compound  case  functional  defect formation energy E_f (EF at midgap, most favorable chemical potentials) [eV]  interstitial formation energy at mid-gap (elemental reference) [eV]
CuAu-ordered In0.5Ga0.5Sb  N at an interstitial site (N(i))  the study of a defect (r2SCAN+rVV10, against HSE06's band edges)  3.45  2.42